DFT results

r2SCAN+rVV10 gives a freestanding HfO₂ membrane with (011) faces and 8 cation layers, derived from the polar oIII polymorph (Pca2_1) (bulk P along [001], HCl surface density of 3 per 37 Å² on each of the two faces) (remark: not checked against measurements; it may have no barrier to the lower form; only metastable) an effective coordination number in cation layer 7 (counted from the polarization's positive face) of 6.7 and an effective coordination number in cation layer 8 (counted from the polarization's positive face) of 6.3.
r2SCAN+rVV10 gives a freestanding ZrO₂ membrane with (101) faces and 8 cation layers, derived from the polar oIII polymorph (Pca2_1) (polarized along c, with Cl⁻ and H⁺ adsorbed on the positive and negative surfaces respectively, each at a coverage of 1 per 37 Å²) (remark: not checked against measurements) an effective coordination number in cation layer 7 (counted from the polarization's positive face) of 6.4 and an effective coordination number in cation layer 8 (counted from the polarization's positive face) of 5.0.
r2SCAN+rVV10 gives a free-standing (101) film of 8 cation layers cut from polar orthorhombic (Pca21) Hf0.5Zr0.5O2 (polar axis c, Hf and Zr in alternate planes, with 2 × (O replaced by 2 F) on each face per 37 Å² cell) (remark: not checked against measurements; it may have no barrier to the lower form; only metastable) an effective coordination number in cation layer 7 (counted from the polarization's positive face) of 6.8 and an effective coordination number in cation layer 8 (counted from the polarization's positive face) of 5.3.
r2SCAN+rVV10 gives a free-standing (110) film of 16 cation layers cut from zinc blende (F-43m) GaN (indexed on a 4.5 × 4.5 × 4.5 Å cell, bare) (remark: not checked against measurements) an effective coordination number in cation layer 7 (counted from the surface, mean of both faces) of 4.0 and an effective coordination number in cation layer 8 (counted from the surface, mean of both faces) of 4.0.